First-principles data

Calculations on the (110) surface of MnCo4Ga5 (space group P4/mmm) (5.9 Å film) with HSE06 (remark: doubtful) yield a work function of 4.3 eV.

With r2SCAN, we obtain for the (100) surface of WAlO4 (space group Cmmm) (6.3 Å film) a mean distance to the nearest neighbour of 1.799 Å, a distance between the film's outermost nuclei of 6.340 Å and a shortest distance between two atoms of 1.661 Å.

Calculations on Cs2TlCl5(100) (space group I4mm) (7.7 Å film) with HSE06 yield a surface energy of 0.1 J/m2.

With r2SCAN, we obtain for cubic Nb3Sn a density of states within about 0.4 eV of the Fermi level of 1.096 states/eV per atom.

With PBEsol, we obtain for Cs2PbGe2Te4 (space group C2/m) (remark: doubtful) a mean electron effective mass of 0.22 m_e.

With HSE06, we obtain for the Na_{Si} defect in orthorhombic PtSi (space group Pnma) (1 in 16) a density of states within about 0.4 eV of the Fermi level of 0.179 states/eV per atom.

With r2SCAN, we obtain for Co3Pt2Pd2Ni (space group P-4m2) a density of states within about 0.4 eV of the Fermi level of 0.874 states/eV per atom, a spin polarisation near the Fermi level of -67.93 % and a largest spin moment on one atom of 2.229 μB.

Calculations on Ti3Fe2Ga(110) (space group P4/mmm) (8.2 Å film) with SevenNet-0 (machine-learned potential) yield a surface energy of 1.7 J/m2.

With PBEsol, we obtain for Ge substituting for Sb (6-fold site) in InSb-IV (space group Cmcm) (1 in 12) (remark: doubtful) a density of states within about 0.4 eV of the Fermi level of 0.378 states/eV per atom.

Calculations on Ge3SiC (space group Cm) with optB88-vdW yield a density of states within about 0.2 eV of the Fermi level of 0.032 states/eV per atom.

Calculations on W5Mo4 (space group I4/mmm) with r²SCAN+SOC yield a density of states within about 0.2 eV of the Fermi level of 0.460 states/eV per atom.

Calculations on the (010) surface of KTlCu2Cl4 (space group I222) (18.4 Å film) with r2SCAN yield a theoretical band gap of 2.8 eV.

Calculations on the (010) surface of Ga2SeTe2 (space group Cc) (7.0 Å film) with r2SCAN yield a surface energy of 0.5 J/m2.

Calculations on the Pd_{Ir} defect (12-fold site) in Hf3Ir5B2 (space group P4/mbm) (10% Pd) with optB88-vdW yield a density of states within about 0.4 eV of the Fermi level of 0.389 states/eV per atom.

Calculations on the (101) surface of MgTaN2 (space group I41/amd) (11.5 Å film) with HSE06 (remark: doubtful: it includes the strain energy of another functional's geometry) yield a surface energy of 2.5 J/m2.

Calculations on the Sn_{Ta} defect in TaPd2 (space group Immm) (1 in 9) with r²SCAN+SOC yield a density of states within about 0.4 eV of the Fermi level of 0.539 states/eV per atom.